Calculated properties

a freestanding (110)-oriented cubic fluorite CeO2 (Fm-3m) film 9 cation layers thick (no adsorbates) was studied in r2SCAN+rVV10 (remark: not checked against measurements), where its ⟨q_Bader⟩ of cations in cation layer 1 (surface layer = 1, average of both faces) equals 2.31 e, its ⟨q_Bader⟩ of cations in cation layer 2 (surface layer = 1, average of both faces) equals 2.38 e, its ⟨q_Bader⟩ of cations in cation layer 3 (surface layer = 1, average of both faces) equals 2.38 e, its ⟨q_Bader⟩ of cations in cation layer 4 (surface layer = 1, average of both faces) equals 2.39 e and its ⟨q_Bader⟩ of cations in cation layer 5 (surface layer = 1, average of both faces) equals 2.38 e.

Within r2SCAN+rVV10, a free-standing (011) film of 5 cation layers cut from non-polar orthorhombic (Pbcn) Hf0.5Zr0.5O2 (indexed on a 4.9 × 5.7 × 5.2 Å cell, Hf and Zr in alternate planes, bare) (remark: not checked against measurements; it may have no barrier to the lower form; only metastable) is found to have a layer-averaged cation Bader charge (cation layer 1, numbered from the side with the higher vacuum level) of 2.55 e, a layer-averaged cation Bader charge (cation layer 2, numbered from the side with the higher vacuum level) of 2.64 e, a layer-averaged cation Bader charge (cation layer 3, numbered from the side with the higher vacuum level) of 2.67 e, a layer-averaged cation Bader charge (cation layer 4, numbered from the side with the higher vacuum level) of 2.64 e and a layer-averaged cation Bader charge (cation layer 5, numbered from the side with the higher vacuum level) of 2.56 e.